Simulation summary

We ran HSE on the Fe6Ge2P (10-10) surface in P-62m, No. 189 (film 5.5 angstroms in thickness) and found that its computed VBM–CBM gap is 0.00 eV.